Computed values

IrO2(110)/PbTiO3(001)/IrO2(110) capacitor (P4mm film, O-terminated electrodes) under short-circuit conditions, 11 cation planes thick, ending in TiO2, rutile IrO2 strained to fit the film, abrupt single-domain model; r2SCAN+rVV10 (remark: not checked against measurements); lower principal strain of the electrode to fit the film (positive if tensile) -3.5 %; higher principal strain of the electrode to fit the film (positive if tensile) -3.5 %
metal–ferroelectric–metal stack (P4mm BaTiO3 (001) film, VN (001) electrodes, short-circuited), slab of 16 cation planes, bottom termination TiO2, top termination BaO, rock-salt VN electrodes adopting the film's in-plane lattice constant, abrupt, single-domain; r2SCAN+rVV10 (remark: not checked against measurements); lower principal strain of the electrode to fit the film (positive if tensile) -3.2 %; higher principal strain of the electrode to fit the film (positive if tensile) -3.2 %
shorted capacitor of tetragonal (P42/nmc) ZrO2 (100) between RuAl(110) electrodes, 8 cation planes thick, clamped to the polar phase's lattice, pseudocubic indices, fourfold axis in the plane along the polar phase's long axis, CsCl-type RuAl strained to fit the film, abrupt single-domain model; r2SCAN+rVV10 (remark: not checked against measurements); lower principal strain of the electrode to fit the film (positive if tensile) 2.1 %; higher principal strain of the electrode to fit the film (positive if tensile) 3.9 %
MFM capacitor of tetragonal (P4mm) PbZr0.5Ti0.5O3 (001) with its Co-terminated CoAl(001) top and bottom electrodes shorted, 16 cation planes thick, ending in (Zr,Ti)O2 below and PbO above, ordered alloy, CsCl-type CoAl strained to fit the film, abrupt single-domain model; r2SCAN+rVV10 (remark: not checked against measurements); lower principal strain of the electrode to fit the film (positive if tensile) 0.1 %; higher principal strain of the electrode to fit the film (positive if tensile) 0.1 %
a shorted capacitor of wurtzite ZnO (0001) between IrAl(110) electrodes, 8 cation planes thick, CsCl-type IrAl strained to fit the film, abrupt single-domain model; r2SCAN+rVV10 (remark: not checked against measurements); lower principal strain of the electrode to fit the film (positive if tensile) -6.5 %; higher principal strain of the electrode to fit the film (positive if tensile) -4.6 %